crystal, case, functional, remark, nuclear quadrupole coupling constant C_Q of ¹⁷O [MHz], ηQ
InGaZnO₄ quenched into the amorphous state at 270 K ps⁻¹, "O atom (bonded to 1 In and 2 Ga; 3.00 Å from the defect) at an O vacancy holding two H (charge +2; as one H on metal and a hydroxyl; the missing O was bonded to 2 In, 1 Ga and 1 Zn; nearest metals Ga at 1.7 Å, Zn at 2.2 Å, In at 2.3 Å, In at 2.3 Å and In at 3.7 Å)", r2SCAN, such values missed their lab check; a learned potential made the glass, 3.92, 0.16